According to B2GP-PLYP-D3(BJ)//ωB97X-D3(BJ), the gas-phase ion-pair formation e⁻ + WHF4 → WF4⁺ + H⁻ + e⁻ (remark: not checked against measurements) has a minimum energy thermochemically required for the reaction at 0 K of 10.71 eV.

According to r2SCAN-D4//ωB97X-D3(BJ), the gas-phase dissociative electron attachment e⁻ + OsMe → Os + CH3⁻ (remark: not checked against measurements) has a minimum energy thermochemically required for the reaction at 0 K of 2.83 eV.

At the PBE0-D3(BJ)//ωB97X-D3(BJ) level, the gas-phase dissociative electron attachment e⁻ + Co(CO) → Co⁻ + CO (remark: not checked against measurements) shows a minimum energy thermochemically required for the reaction at 0 K of 0.21 eV.

At the ωB97M-V//ωB97X-D3(BJ) level, the gas-phase dissociative ionization e⁻ + Cu(OH) → Cu⁺ + OH + 2 e⁻ (remark: not checked against measurements) shows a minimum energy thermochemically required for the reaction at 0 K of 10.84 eV.

According to B2GP-PLYP-D3(BJ)//ωB97X-D3(BJ), the gas-phase ion-pair formation e⁻ + SiMe(NEt2) → SiMe⁻ + NEt2⁺ (rearranged) + e⁻ (remark: not checked against measurements) has a minimum energy thermochemically required for the reaction at 0 K of 8.30 eV.

According to PBE0-D3(BJ)//ωB97X-D3(BJ), the ionizing collision of an electron with a free RhCl(PF₃) molecule producing Rh(PF₃) + Cl⁺ + 2e (remark: not checked against measurements; a ground state's spin is unsure) has a minimum energy thermochemically required for the reaction at 0 K of 16.22 eV.

At the PBE0-D3(BJ)//ωB97X-D3(BJ) level, the gas-phase dissociative electron attachment e⁻ + GaH2(NMe2) → GaH2 + NMe2⁻ (remark: not checked against measurements) shows a minimum energy thermochemically required for the reaction at 0 K of 2.89 eV.

At the B2GP-PLYP-D3(BJ)//ωB97X-D3(BJ) level, the gas-phase ion-pair formation e⁻ + CFBr2I → CBr2I⁺ + F⁻ + e⁻ (remark: not checked against measurements) shows a minimum energy thermochemically required for the reaction at 0 K of 8.50 eV.

According to PBE0-D3(BJ)//ωB97X-D3(BJ), the gas-phase ion-pair formation e⁻ + HfCp2Cl → HfCp2⁺ + Cl⁻ + e⁻ (remark: not checked against measurements) has a minimum energy thermochemically required for the reaction at 0 K of 7.15 eV.

According to ωB97M-V//ωB97X-D3(BJ), the gas-phase dissociative ionization e⁻ + Nb(NtBu)Br3 → Nb(NtBu)Br2⁺ + Br + 2 e⁻ (remark: not checked against measurements) has a minimum energy thermochemically required for the reaction at 0 K of 11.35 eV.

According to PBE0-D3(BJ)//ωB97X-D3(BJ), neutral loss of OH on electron ionization of gaseous SiF(OH)₃ (products: SiF(OH)₂⁺ + OH + 2 e⁻) (remark: not checked against measurements) has a minimum energy thermochemically required for the reaction at 0 K of 13.18 eV.

At the CCSD(T)//ωB97X-D3(BJ) level, the ionizing collision of an electron with a free CoI₂ molecule producing CoI + I⁺ + 2e (remark: not checked against measurements; includes a large, rough spin-orbit shift) shows a minimum energy thermochemically required for the reaction at 0 K of 13.25 eV.